We ran r²SCAN on MgZnSbI (P-3m1) and found that its bulk modulus B is 20 GPa.
We ran r²SCAN on Sc6GeSe5 (C2/m) and found that its bulk modulus B is 84 GPa.
We ran r²SCAN on Ba2Ge (Pnma) and found that its bulk modulus B is 24 GPa.
When HfGe₂ (Fddd, orthorhombic) is calculated with r²SCAN, the bulk modulus B is 123 GPa.
When Ba2Pd2Au (Cmce) is calculated with r²SCAN, the bulk modulus B is 53 GPa.
When ScTe₃ (Cmcm, orthorhombic) is calculated with GGA-PBEsol, the bulk modulus B is 41 GPa.
When RbNdTe2 (R-3m) is calculated with r²SCAN+rVV10, the bulk modulus B is 30 GPa.
When TlScS₂ (R-3m, rhombohedral) is calculated with r²SCAN+rVV10, the bulk modulus B is 59 GPa.